Computed values

* adsorbed AlHF₂ on Al-terminated Al₃Ta(110): rev-vdW-DF2 (remark: this method missed its lab check) Ead (negative = bound) -2.09 eV, formation energy with Al(s), HF(g) and H₂(g) as reference states -4.30 eV
* gas-phase electron–PdF₄ collision process yielding the PdF₃⁺ fragment ion, a neutral F atom and 2 free electrons: ωB97M-V//ωB97X-D3(BJ) (remark: not checked against measurements; a ground state's spin is unsure) thermochemical threshold Eth(0 K) 13.96 eV
* Cp adsorbed on Ni-terminated δ-Ni2Si(100) (axes b < a < c): rev-vdW-DF2 Bader net charge Q_ads -0.31 e, ΔΦ upon adsorption (1 adsorbate per 1.05 nm²) -0.66 eV, harmonic ν_max of the adsorbate 3108 cm^-1
* β-Si₃N₄, O atom occupying a N lattice site (ON), N site at Wyckoff 2c (3-fold axis), q = +1, without phonon–carrier scattering, defect density 1e20 cm⁻³, orientational average: HSE06 (partly with r2SCAN force constants) + T-matrix and Boltzmann transport (remark: the same calculation in r2SCAN missed its lab check on dopants that give free carriers; the defect's scattering is probably a little low; this method makes the pure crystal's conductivity far too high) additional thermal resistivity at 300 K 0.47 m K/kW
* amorphous ternary oxide containing gallium and zinc in a mole ratio of 1 to 2, Zn atom (bonded to 4 O; 3.54 Å from the defect) at an O vacancy (charge 0; the missing O was bonded to 2 Ga and 1 Zn; nearest metals Ga at 1.6 Å, Ga at 1.6 Å, Zn at 2.9 Å, Zn at 3.4 Å and Zn at 3.4 Å): r²SCAN (remark: such values missed their lab check; a learned potential made the glass; includes a lasting rearrangement of the glass) electric quadrupole interaction constant C_Q(⁶⁷Zn) 36.3 MHz, electric field gradient asymmetry parameter 0.42
* charge-compensated Gd-doped tetragonal HfO₂ (P42/nmc) with Gd on 6.25% of cation sites and vacancies on 1.56% of O sites, epitaxially strained to the (111) plane of the polar phase at -2% biaxial strain, in its own lowest-energy orientation, single Hf₃₀Gd₂O₆₃ SQS: r2SCAN+rVV10 (remark: the tetragonal cell is distorted, and is tetragonal only on average) average volume per cation 33.58 Å^3, in-plane film stress, averaged over the two in-plane directions (tensile > 0) -1.7 GPa
* pristine Mo(110), reaction [C4H9S]* + Mo(cht)(CO)3 → [C4H9S]Mo(cht)(CO)2* + CO (Mo(cht)(CO)3 = tricarbonyl(cycloheptatriene)molybdenum) at a full inhibitor layer of butanethiol (bound by BuSH → C4H9S* + ½ H2; 5.9 per nm²), at a gas pressure of 10 Pa, in a 1.54 nm² simulation cell: transition-state theory on rev-vdW-DF2//r2SCAN+rVV10 (remark: not checked against measurements; a higher saddle may lie on the way; a spectator ligand has slipped on or left its metal; from a constrained structure, not a true saddle; the products lie above the transition state; the separated products may be too high; with estimated vibrations) log10 of the site-normalized net reaction rate in s⁻¹ at 150 °C, with competing channels neglected -31.5, log10 of the site-normalized net reaction rate in s⁻¹ at 250 °C, with competing channels neglected -25.5, log10 of the site-normalized net reaction rate in s⁻¹ at 350 °C, with competing channels neglected -21.9
* gas-phase electron–AlHI collision process yielding the AlI⁺ fragment ion, a neutral H atom and 2 free electrons: B2GP-PLYP-D3(BJ)//ωB97X-D3(BJ) (remark: not checked against measurements) thermochemical threshold Eth(0 K) 10.14 eV
* ZnInGaO₄ [R3m], vacant O lattice site, ordered model, O site with 1 Zn and 3 In nearest neighbors, neutral defect density 1e20 cm⁻³, isotropic average: PBEsol (partly with r2SCAN force constants) + T-matrix and Boltzmann transport (remark: the same calculation in r2SCAN missed its lab check; the real, disordered material conducts heat much less well; a lower structure may have been missed; this charge state may not be the stable one) phononic thermal conductivity kph at 200 K 23.5 W/mK, phononic thermal conductivity kph at 400 K 11.6 W/mK, phononic thermal conductivity kph at 600 K 7.87 W/mK
* fragmentation of adsorbed Al(CH₃)₃F into Al(CH₃)₂F and CH₃ adspecies on Al-terminated Al₃Ti(110): optB88-vdW//rev-vdW-DF2 (remark: the same calculation in rev-vdW-DF2 missed its lab check) reaction barrier measured from the adsorbed reactant 0.25 eV
* third intermediate in the aqueous cleavage of the Ge-O bond of Ge(OH)3-OH by HF with H3O⁺, 3 further explicit waters, etchant at 1 mol/L, its parts already together, associative path; at this point: adduct: ωB97M-V/SMD//B3LYP-D4 Wiberg bond index of the Ge–O bond to the leaving group 0.41, IAO-derived charge of the germanium center 1.79 e, charge of the departing O atom in the intrinsic atomic orbital basis -0.69 e, WBI(Ge–F, new bond) 0.52
* SiO2 on 4H-SiC(11-20), Si atom (bonded to 3 C at 1.86 to 1.99 Å; 1.8 Å from the defect's centre; 2.4 Å into the 4H-SiC from the interface) at a C vacancy (charge 0; 3.8 Å into the 4H-SiC from the interface) in a stack: r2SCAN ΔSCF on HSE06 geometries (remark: atoms' shifts narrowly missed their lab check; one small model of the interface; the frozen core made Si's shifts 12% too large in test molecules) ΔEB(Si 2p) relative to the same atom in the defect-free system -0.49 eV
* interstitial H at the metastable form of the coincidence interface of Si-terminated NiSi2(111) with O-terminated α-quartz SiO2(0001), Γ = 1/0.88 atoms/nm², 7:4 interface supercell, twisted by 19.1°, SiO₂ lattice strained 2.4% and 2.4%: GGA-PBEsol (remark: the same calculation in r2SCAN missed its lab check; an idealized interface, with no sites tried inside the SiO2; the partner has distorted; the clean interface may be only metastable; the fracture surfaces are metastable; the conductor would break within itself first; the bare oxygen-rich face may have a lower form) change in ideal work of separation per segregant atom, Rice-Wang thermodynamic model, segregant on the NiSi₂ fracture surface (negative if embrittling) -0.43 eV
* Nb on Hf's site in a stack of amorphous HfO₂ between Ru(0001) electrodes, 2.5 Å from the terminating plane of the electrode at interface 1, local bonding 5 O + 3 Ru, density per area 10.5×10¹³ cm⁻²: LAK (remark: one site in one model) Bader electron transfer from the defect to the electrode 0.00, net Bader charge of the Nb atom 2.33 e
* HfCo₂Si₂ [I4/mmm], (001) single crystal, transport along [100], fully diffuse surface scattering (p = 0): r2SCAN + a Boltzmann size-effect model (remark: not checked against measurements; its bulk resistivity comes from a calculation that missed its lab check) resistivity of a 5 nm wide square wire at 295 K 54.6 μΩ cm, resistivity of a 10 nm wide square wire at 295 K 36.7 μΩ cm, resistivity of a 20 nm wide square wire at 295 K 27.1 μΩ cm
* alpha-quartz SiO2 [P3221], As on Si's site next to interstitial F, charge -1, spin 1/2, about C1 symmetry, nucleus: O with 2 Si at 1.61 to 1.63 Å, 4.24 Å from the atom with the most spin: r2SCAN on HSE06 geometries (remark: this charge is never the stable one) eQV_zz/h at the ¹⁷O nucleus -4.49 MHz, spin density integrated over the atom's Voronoi cell 0.012 electrons
* bare TiN(100) slab, tricarbonyl(cycloheptatriene)molybdenum adsorbed on a full inhibitor layer of acetic acid (bound by AcOH → C2H3O2* + ½ H2; 5.6 per nm²), less one molecule per cell,, slab cell with a surface area of 1.78 nm²: rev-vdW-DF2//r2SCAN+rVV10 (remark: not checked against measurements) molecular ΔE_ads (negative for binding) -0.86 eV
* a-InGaZnO (In:Ga:Zn = 1:1:4), nearest metal to an H on metal at an O vacancy holding one H (charge -1; with two electrons trapped on metals): r2SCAN ΔSCF (remark: not checked against measurements; a learned potential made the glass; most sites may ionize in a larger cell; some sites include a lasting rearrangement of the glass; most sites are probably less stable than at charge +1) dispersion (1 s.d.) of gallium 2p core-level shifts among the 4 such sites occupied by gallium 0.23 eV, dispersion (1 s.d.) of zinc 2p core-level shifts among the 8 such sites occupied by zinc 0.22 eV
* non-crystalline HfO₂ carrying 6.7 OH per nm² of surface, F atom (bonded to B, and to Hf of the surface) of intact adsorbed BF3, coverage = 0.84/nm2: PBEsol ΔSCF on r2SCAN+rVV10 geometries (remark: its lab check passed, but had no case like this; one small patch, and a learned potential made the glass; a bond of the surface opens) F 1s XPS binding energy referred to the vacuum level of the surface before adsorption and calibrated to a single measured peak 690.65 eV
* Co(CH₂CHCH₂)(CO)₃ + HCOOH → Co(HCOO)(CO)₃ + CH₃CHCH₂ protolysis transition state in the gas phase, reaction path with spin multiplicity 1: ωB97X-D3(BJ) magnitude of ν_imag 1361 cm^-1, net charge of the first reactant fragment from Hirshfeld population analysis 0.18 e
* α-Al2O3 [R-3c], N on O's site, in the growth that favours it most, with chemical potentials relative to the elements of -1.03 eV for N and -4.03 eV for O: r2SCAN with HSE06 band edges (remark: an unsure finite-size correction; not checked against measurements) formation energy in the +5 charge state with the Fermi level at the valence band maximum -3.56 eV, formation energy in the +4 charge state with the Fermi level at the valence band maximum -2.50 eV
* a-InGaZnO (In:Ga:Zn = 1:3:2), In atom (bonded to 5 O; to 6 O without the defect; 2.04 Å from the defect) at an O vacancy (charge 0; the missing O was bonded to 2 In and 1 Ga; nearest metals In at 1.6 Å, Ga at 1.9 Å, In at 2.0 Å, Ga at 3.2 Å and Ga at 3.2 Å): r²SCAN (remark: such values missed their lab check, which had only other elements; a learned potential made the glass; the sign means little, as η is near 1) ¹¹⁵In nuclear quadrupole coupling constant (C_Q) 139 MHz, electric field gradient asymmetry parameter 0.91
* C [Fd-3m], O on C's site next to a vacancy of C, charge -1, spin 3/2, about Cs symmetry: HSE (remark: the ground state is unsure) total spin population on the C atoms 2.87 electrons, total spin population on the O atoms 0.13 electrons
* Ru(0001)/N/Ru(0001) sandwich (hcp Ru, 12.3 N atoms per nm²), bottom-to-top order, close-packed directions parallel: r2SCAN + Landauer transport (remark: this method missed its lab check on sharp joins of pure metals; an idealized interface) specific resistance (resistance × area) 1.12 fΩ m², electron reflection coefficient R (mean) 65.5 %, Landauer conductance per unit area 0.5857 ×10¹⁵ S/m²